First-principles data

r2SCAN+rVV10 predicts that As₂SeS₂ (space group No. 14) has a hole density-of-states effective mass of 1.1 m_e, a valence-band effective DOS at 300 K of 2.8e+19 per cm³ and a ΔE(VB1–VB2) of 0.14 eV. r2SCAN+rVV10 gives C₁₀H₈ClMnN₃O₂ (space group No. 2) a bulk modulus B_0 of 12 GPa. DFT (r2SCAN) predicts that Hf₄IrCu intermetallic (space group No. 65) has an atomic volume of 19 Å^3/atom. DFT (r2SCAN) predicts that Sc4Ru2RhGa (space group R-3m) has a ρλ figure of merit along the worst transport axis of 13.2 ×10⁻¹⁶ Ω m². r2SCAN+rVV10 predicts that KPtPS4 (space group I4/mcm) has an electron eff. mass (ab plane) of 0.92 m_e and a c-axis electron effective mass of 0.44 m_e. hybrid DFT (HSE06) gives aluminum chromium vanadium oxide (AlCrV₂O₆) (space group No. 146) a highest Cr on-site moment magnitude within atom-centered spheres of 2.39 μ_B and a highest V on-site moment magnitude within atom-centered spheres of 1.54 μ_B. DFT (r2SCAN) predicts that Li3ScCd4 (space group P4/mmm) has a free-carrier plasma frequency of 5.87 eV, a r.m.s. Fermi speed of 7.46 ×10⁵ m/s, a product of resistivity and mean free path of 11.4 ×10⁻¹⁶ Ω m², a lowest Drude plasma frequency of 5.49 eV, a largest principal plasma frequency of 6.05 eV and a ρλ along the most favorable axis of 10.7 ×10⁻¹⁶ Ω m². r2SCAN+rVV10 shifted to the HSE06 gap gives cesium lutetium manganese selenide (CsLuMnSe₃) (space group No. 63) a RI at 589 nm (along a) of 2.47, a n (E ∥ b, λ = 589 nm) of 2.27 and a c-axis refractive index at 589 nm of 2.51.